Simulation summary

Calculations on a Zn atom (neighbours O at 1.93, 1.96 and 2.11 Å; H at 1.71 Å; nearest metal Zn at 2.84 Å; 1.71 Å from the defect) at an O vacancy holding one H (charge +1; as H on metal; the missing O was bonded to 4 Zn; nearest metals Zn at 1.8 Å, Zn at 2.0 Å, Zn at 2.5 Å, Zn at 3.0 Å and Ga at 3.0 Å) in a-Ga-Zn-O (cation ratio Ga:Zn = 1:2) with HSE06 on r2SCAN geometries (remark: such values missed their lab check; a learned potential made the glass; the sign means little, as η is near 1) yield an electric quadrupole interaction constant C_Q(⁶⁷Zn) of 20.5 MHz and an asymmetry parameter η of the electric field gradient tensor of 0.90. With optB88-vdW//rev-vdW-DF2, we obtain for hydrogen-assisted abstraction MoO₂Cl₂* + H* → MoO₂Cl* + HCl* on Mo(110) precovered with 10.7 H per nm² (slab area 1.12 × 10⁻¹⁴ cm² per cell) (remark: the same calculation in rev-vdW-DF2 missed its lab check on clean surfaces' barriers; the layer rearranges into a higher form than its reference, and a lower one may exist; it may split as it lands; only an estimate, as no saddle converged) an activation energy relative to the separately adsorbed reactants of 2.13 eV. With r2SCAN-D4//ωB97X-D3(BJ), we obtain for the gas-phase dissociative ionization e⁻ + TiCpMe3 → TiMe3 + Cp⁺ + 2 e⁻ (remark: not checked against measurements) a thermochemical reaction threshold ΔE(0 K) of 11.92 eV. With B2GP-PLYP-D3(BJ)//ωB97X-D3(BJ), we obtain for gaseous WOCl (name: chlorooxotungsten) (remark: not checked against measurements) an ionization energy without geometry relaxation of 9.01 eV, an adiabatic ionization energy (AIE) of 8.39 eV and a VEA of 1.76 eV. Calculations on the surface reaction RuCl₂(CO)₃_ads → RuCl(CO)₃_ads + Cl_ads on single-crystal Ru(0001) with r2SCAN+rVV10//rev-vdW-DF2 (remark: the same calculation in rev-vdW-DF2 missed its lab check; it probably has a faster way to split; further bonds break past the saddle) yield an intrinsic activation energy of the surface step, from the adsorbed reactant of 0.02 eV and a transition-state level on the energy profile, with the gas-phase reactant as zero of -5.35 eV. With r2SCAN+rVV10, we obtain for an O atom (bonded to Ru, and to Ir of the surface; one of 3 alike) of intact adsorbed RuO4 on Ir(111), with a quarter layer of O in fcc hollows (2×2) (coverage 0.98 per nm²) (remark: a bond of the surface opens) a r(O-Ru) of 1.84 Å, a d(O–Ir_surf) of 1.96 Å and a perpendicular height above the outermost heavy atom of the adsorbate-free substrate of 0.8 Å. Calculations on CH3C(CH3)OH adsorbed on Co(0001) with optB88-vdW//rev-vdW-DF2 (remark: the same calculation in rev-vdW-DF2 missed its lab check) yield a formation energy taking CH₄(g), H₂O(g) and H₂(g) as reference states of 2.16 eV. With r2SCAN + spin-orbit coupling + Boltzmann transport with a constant relaxation time, we obtain for orthorhombic YPtGe (Pnma, orthorhombic) (crystal structure from r2SCAN, cell edges b, a, c in order of increasing length) (remark: the same calculation in r2SCAN missed its lab check on Hall coefficients for a constant mean free path; a component's sign depends on the scattering that is assumed; so anisotropic that a polycrystal's value can lie far from the mean) a weak-field ordinary Hall coefficient at 295 K with the magnetic field along the a axis of 7.86 ×10⁻¹⁰ m³/C, an ordinary RH at 295 K (H ∥ b, low-field limit, negative if electron-like) of 1.02 ×10⁻¹⁰ m³/C, a weak-field ordinary Hall constant at 295 K for a c-axis field (positive if hole-like) of 4.01 ×10⁻¹⁰ m³/C and an ordinary ⟨RH⟩ (295 K, B → 0, orientation average) of 4.30 ×10⁻¹⁰ m³/C. With r2SCAN molecular dynamics, we obtain for the oxygen recoil atom in cubic MgO (Fm3̄m, cubic) (PKA coordinated by 6 Mg, 184-atom supercell, 0 K, recoil direction [-0.38 0.53 1], 33° from the direction to a bonded neighbor, impact parameter 1.1 Å with the Mg atom 1.8 Å ahead) a greatest distance of the primary recoil atom from its original site for an initial kinetic energy of 35.7 eV of 3.37 Å. With DD-PBE0, we obtain for interstitial H in amorphous In-Ga-Zn oxide (In:Ga:Zn = 2:1:1) (mean over samples) (remark: a learned potential made the glass; not checked against measurements) a depth of the (+1/-1) level below the conduction band edge with each charge state at its most stable site and only the hydride counted at -1 of -0.65 eV. With r2SCAN+rVV10, we obtain for one Na atom on free-standing monolayer 1H-MoS2 with three empty S columns about one ring (where it lands) a Bader charge of Na of 0.88 e, a Hirshfeld spin moment of Na of 0.00 Bohr magnetons, a M_tot of 1 Bohr magnetons and a minimum Na–Mo distance of 3.19 Å. With HSE06, we obtain for C substituting for Se in free-standing monolayer GaSe (remark: a charge is only barely stable) a thermodynamically stable charge state with the Fermi level at mid-gap of 0.00 e, a maximum stable defect charge q_max of 1 e and a lowest thermodynamically stable charge state of -1 e. Calculations on the O₂ interstitial in amorphous InGaZnO₄ with a low mass density of 5.24 g cm⁻³ (next to a void, where at charge 0 it settles as molecular O₂ in the triplet state, one O lacking metal bonds and the other forming a 2.40 Å bond to Zn) with HSE06 (relaxed in HSE06) (remark: a learned potential made the glass; not checked against measurements, and a related check on crystals missed; one site in one model) yield an effective two-electron correlation energy (U_eff) of 0.39 eV. With r2SCAN + Boltzmann transport with a constant mean free path, we obtain for Rb5Cd2Tl11 (Amm2) (r2SCAN structure, axes a < c < b) (remark: not checked against measurements) a transverse ordinary magnetoresistance Δρ/ρ0 (three-axis mean, B × mean free path = 100 T·nm) of 5.1 %, a transverse ordinary magnetoresistance Δρ/ρ0 (three-axis mean, B × mean free path = 1000 T·nm) of 120 %, an ordinary (orbital) longitudinal magnetoresistance averaged over three axes at a field–mean-free-path product of 100 T nm of 3.8 % and an ordinary (orbital) longitudinal magnetoresistance averaged over three axes at a field–mean-free-path product of 1000 T nm of 38 %. Calculations on the transition state for diffusion of F into the Si-terminated C54-TiSi2(111) surface (axes a < b < c, 1.5 F atoms/nm², between its most stable site on the surface and that up to 2.15 Å deep) with rev-vdW-DF2 (remark: the clean surface is partly reconstructed) yield a max. host atom displacement of 0.94 Å and a strain energy in the host matrix of 1.65 eV. With r2SCAN+rVV10, we obtain for the reaction Si-O + H2 → Si-H + H-O of one molecule with one Si-O bond in porous carbon-doped oxide (SiCOH) with a methyl-to-silicon ratio of 2:3 (Si₂₇C₁₈O₄₅H₅₄ supercell) (mean of representative bonds, n = 3) (remark: this method missed its lab check on reaction energies; the glass is a bond-switching model) an overall reaction energy from the free gas molecule and guest-free glass to the product (negative if downhill) of 1.26 eV. Calculations on polar orthorhombic (Pca21) ZrO₂ with Y on 6.25% of the cation sites and compensating vacancies on 1.56% of the O sites (0 GPa, one Zr₃₀Y₂O₆₃ quasirandom supercell, spatially uniform +P to −P switching, cross-plane oxygen motion through Pbcm) with r2SCAN+rVV10 yield an average anion displacement during polarization switching, measured against the cations of 0.720 Å and an effective anion charge averaged over the switching path of -2.01 e. Calculations on the tetragonal P42/nmc phase of ZrO₂ with La (6.25% of cation sites) and Ti (3.12% of cation sites), charge-balanced by vacancies on 1.56% of the O sublattice (zero external stress, random alloy modelled by one Zr₂₉La₂TiO₆₃ SQS) with HSE06 on r2SCAN+rVV10 geometries (remark: not checked against measurements) yield an E_HOMO − E_HOMO(polar Pca2_1 phase), anion-aligned of -0.10 eV and a CBM relative to the polar Pca21 phase's CBM, anion-aligned of 0.54 eV. With PBE0-D3(BJ) on r2SCAN+rVV10 geometries, we obtain for the reaction Nb-O + H2O → Nb-OH + H-O of one molecule with one Nb-O bond in vitreous Nb₂O₅ (for one representative 2 Å Nb–O bond, attacked Nb coordinated by 6 O, leaving O by 2 Nb, Nb–O–Nb angle 163°) (remark: a learned potential made the glass; the attacked bond doesn't fully break) a calculated zone-centre energy gap of the cell at the reaction's saddle point of 4.97 eV and a calculated Γ-point band gap of the product supercell of 4.95 eV. With transition-state theory on optB88-vdW//r2SCAN+rVV10, we obtain for the reaction C2H5O* → C2H4 + OH* at a full inhibitor layer of ethanol (bound by EtOH + OH* → C2H5O* + H2O; 3.4 per nm²) on OH-terminated amorphous SiO₂ (4.1 OH nm⁻²) (1.45 nm² of surface per supercell) (remark: r2SCAN+rVV10 missed its lab check on layers' densities and losses; one patch of a glass that a learned potential made; the slab has a lower form; with estimated vibrations) a log10 of the first-order rate constant of the forward reaction in s⁻¹ at 250 °C of -9.0. Calculations on one Mo interstitial in phosphorus-doped silica glass with one P per eight Si (defect charge +2, energetically preferred site of each cell, arithmetic mean over cells) with r²SCAN (remark: the glass is a bond-switching model) yield a Bader charge of Mo of 1.52 e and a M_tot of 4 Bohr magnetons. With scalar-relativistic r2SCAN, we obtain for an isolated system of one neutral nickel atom and one neutral tin atom (lowest electronic state found, unrestricted calculation) an expectation value of S² at a separation of 0.7 Å of 2.01, an expectation value of S² at a separation of 0.8 Å of 2.01, an expectation value of S² at a separation of 0.9 Å of 2.01, an expectation value of S² at a separation of 1 Å of 2.02, an expectation value of S² at a separation of 1.1 Å of 2.06 and an expectation value of S² at a separation of 1.2 Å of 2.07. Calculations on 2H-MoS₂:As (P63/mmc, [As] = 3.7×10²⁰ cm⁻³, 1% of S sites) (layered bulk, periodic dopants (q = 0), undoped r2SCAN+rVV10 cell, w/o SOC) with r2SCAN on r2SCAN+rVV10 geometries (remark: the same calculation in HSE06 missed its lab check) yield a m_opt (pristine host, rigid-band model, equal hole density) of 0.785 m_0 and an unscreened Drude plasma frequency of the pure host with equivalent rigid-band hole doping of 0.805 eV. Calculations on gaseous Cu(acac)2 (acac: acetylacetonate) with PBE0-D3(BJ) yield a copper-oxygen bond length (central atom to ligand atom) of 1.911 Å, a Knizia IAO charge on the central Cu atom of 1.28 e and a partial atomic charge of the central Cu by Bader partitioning of 1.25 e. With LC-ωPBE-D3(BJ)/SMD//B3LYP-D4 with no outer waters and a literature proton hydration energy, we obtain for the binding of CH₃O₃S⁻ to [Zr(OH)₄(H₂O)₂] in water with uptake of one H⁺ to form [Zr(CH₃O₃S)(OH)₃(H₂O)₂] and H₂O (ligand, in any protonation state: methanesulfonate) (remark: not checked against measurements, and ωB97M-V/SMD's mean absolute error on binding constants is 8.1 log units) a log K at 25 °C of 8.2. With HSE06, we obtain for Si on C's site next to a vacancy of C in C (Fd-3m) (in its lowest form at each charge) a thermodynamic transition level ε(0/-1) relative to the valence band maximum at a hydrostatic volumetric strain of -1.5% of 1.425 eV, a thermodynamic transition level ε(0/-1) relative to the valence band maximum at a hydrostatic volumetric strain of +1.5% of 1.439 eV, an Ev-referenced 0/-1 charge-state transition energy at -2% biaxial strain in the (001) plane, most favourable orientation of 1.181 eV, an Ev-referenced 0/-1 charge-state transition energy at +2% biaxial strain in the (001) plane, most favourable orientation of 1.141 eV, a Fermi level above EV at which the stable charge state changes between 0 and -1, for the lowest-energy defect orientation at -1% strain under uniaxial stress along [110] of 1.357 eV and a Fermi level above EV at which the stable charge state changes between 0 and -1, for the lowest-energy defect orientation at +1% strain under uniaxial stress along [110] of 1.330 eV. With DD-PBE0 on HSE06 geometries, we obtain for substitutional C on the Si site in β-Si₃N₄ (P6₃/m, hexagonal) (charge +1, spin 1/2, about Cs symmetry, nucleus: N with 2 Si at 1.72 to 1.73 Å, with the most spin) an isotropic hyperfine parameter A_iso of ¹⁴N of 24.5 MHz, a ¹⁴N dipolar HFCC A_dip (A∥ = A_iso + 2A_dip) of 37.5 MHz, a CQ(¹⁴N) of 5.11 MHz and a Voronoi spin population of the atom of 0.787 electrons. Calculations on a Zn atom (bonded to 5 O; 3.51 Å from the defect) at interstitial H (charge -1; as H on metal; nearest metals In at 1.9 Å, Zn at 1.9 Å, Zn at 3.0 Å, In at 3.1 Å and In at 3.3 Å) in amorphous InGaZnO_x (In/Ga/Zn molar ratio 5/1/6) with LAK on r2SCAN geometries (remark: such values missed their lab check; a learned potential made the glass; usually not the lowest form at this charge) yield an electric quadrupole interaction constant C_Q(⁶⁷Zn) of 23.6 MHz. Calculations on TaI₃ on Si-terminated TaSi₂(101̄2) with detailed balance with unit sticking on optB88-vdW//rev-vdW-DF2 (remark: the same calculation in rev-vdW-DF2 missed its lab check on binding energies; the surface itself rearranges) yield a log10 of the thermal desorption rate constant k_des in s⁻¹ at 200 °C of -33.1, a log10 of the thermal desorption rate constant k_des in s⁻¹ at 300 °C of -24.0 and a log10 of the thermal desorption rate constant k_des in s⁻¹ at 400 °C of -17.7. With HSE06, we obtain for near-interface trivalent germanium (two Ge back bonds, one O back bond), GeO₂ on Ge(001) (at a depth of 0.8 Å in the Ge from interface 1) (remark: one site in one model; this method failed its lab check on Si and SiC) an E(0/-1) − EV, with EV of Ge of 0.25 eV, a (0/-1) charge transition level below the CBM of Ge of 0.41 eV, an Et − Ev (0/-1), a-GeO₂ of 3.80 eV and a trap level (0/-1) below EC of a-GeO₂ of 1.38 eV. Calculations on vacant O site in amorphous Ga–Zn oxide (Ga:Zn = 2:1) (N = 168 atoms, sample 2) with HSE06 (relaxed in HSE06) + transition-state theory with r2SCAN prefactors (remark: a learned potential made the glass; not checked against measurements) yield a defect diffusivity at 100 °C in charge state +2, as log10(D in cm²/s) of -22.1, a defect diffusivity at 200 °C in charge state +2, as log10(D in cm²/s) of -17.5, a defect diffusivity at 300 °C in charge state +2, as log10(D in cm²/s) of -14.4 and a defect diffusivity at 400 °C in charge state +2, as log10(D in cm²/s) of -12.3. With a collision-limit estimate on ωB97M(2)//PBE0-D3(BJ), we obtain for the gas-phase reaction PH2(iBu) → PH2 + iBu (remark: not checked against measurements) a log10 of the upper-bound first-order rate constant (s⁻¹) in the high-pressure limit at 200 °C of -13.9, a log10 of the upper-bound first-order rate constant (s⁻¹) in the high-pressure limit at 300 °C of -8.1 and a log10 of the upper-bound first-order rate constant (s⁻¹) in the high-pressure limit at 400 °C of -4.1.